| crystal | space group | system | functional | remark | result |
|---|---|---|---|---|---|
| MoZr2Se3Te3 | Cm | - | BEEF-vdW | not the ground state | heat of formation -0.75 eV atom⁻¹ |
| rhombohedral Cd$_4$HgSe$_5$ | R3m, no. 160 | at 2 GPa | LDA | - | V/N 26.8 Å³/atom |
| cubic Ni$_4$InSn$_7$ | P$\bar{4}$3m, no. 215 | - | r²SCAN | - | highest Γ-point phonon frequency of the simulation cell 189.6 1/cm |
| Ta2WV | P4/mmm | - | GGA-PBEsol | - | Debye temperature (elastic) 271.8 K |